Compound, Symmetry, Method, Result
Ni4GeSi, P-62m, DFT-r2SCAN, net magnetic moment 0.00 μB/atom
UV2Si2C, "P4/mmm, #123", DFT-r2SCAN, net magnetic moment 0.00 μB/atom
Sr2ZnF6, "C2/c, #15", DFT-r2SCAN, density 4.20 g/cm³; energy above competing phases 64 meV/atom; cohesive energy 4.77 eV/atom
"Si: silicon with 2 C, 1 Ge and 1 H added, and 1 Si removed, in charge state −1, structure e996e9", -, PBEsol, energy from the start -0.40 eV